First-principles data

When an O atom (bonded to 3 Ga; 2.44 Å from the defect) at an O vacancy holding one H (charge +1; as H on metal; the missing O was bonded to 1 In, 1 Ga and 1 Zn; nearest metals Ga at 1.7 Å, Zn at 2.0 Å, In at 2.3 Å, Ga at 2.8 Å and Ga at 3.3 Å) in underdense amorphous InGaZnO₄ of density 5.53 g/cm³ is calculated with LAK on r²SCAN geometries (remark: such values missed their lab check; a learned potential made the glass; includes a lasting rearrangement of the glass), the quadrupole coupling C_Q of ¹⁷O is 5.59 MHz.